DFT results

monoclinic ScGaN₂ (#12) by PBEsol => maximum zone-centre phonon frequency ω_max of the modelled cell 638.9 cm-1
orthorhombic InAl₄Sb₅ (100) (#44), film 8.9 angstroms in thickness by PBE => CBM depth below vacuum 3.99 eV
corundum (Al₂O₃), (0001) surface plane, film 4.3 angstroms in thickness by HSE06@PBE => CBM depth below vacuum 1.84 eV [experiment: Al2O3 (amorphous): electron affinity = 3 eV]
c-BN (110), film 5.1 angstroms in thickness by PBE => ionization potential 6.46 eV
tetragonal SnSi₂ (#141) by HSEsol => computed E_g (direct) 0.624 eV
orthorhombic Sn₃GeO₈ (#71), neutral vacancy on the Sn sublattice (site 2 of 2), 24-atom simulation cell by PBE+D3(BJ) => total spin moment m_s of the cell 3.989 μ_B, maximum local spin moment 0.373 μ_B
alpha-quartz SiO2 (P3221), (0001) surface, 5.5 Å film by SevenNet-l3i5 (machine-learned potential) => surface formation energy 2.20 J m-2 [experiment: SiO2 (quartz, P3121): mean surface energy = 0.78 J/m² (powder)]
trigonal Al₄PBi₂Sb (112̄0) (#156), film 10.8 angstroms in thickness by r²SCAN => computed E_g (direct) 1.162 eV
tetragonal BaZn₂As₂ (101), film 11.7 angstroms in thickness by PBE => ionization potential 4.27 eV
Cr3S4-type FeTi2S4 (C2/m), (001) surface, 10.5 Å film by PBE => computed VBM–CBM gap 0.00 eV
Cu3Pt (Pm-3m), (111) surface, 10.6 Å film by PBEsol => density of electronic states g(E) within roughly 0.2 eV on either side of the Fermi level 0.405 states/eV per atom
trigonal ZrSn₂S₅Se (#156) by optB88-vdW => computed widest band gap in the vicinity of the Fermi level 0.678 eV, computed E_LUMO − E_HOMO 0.678 eV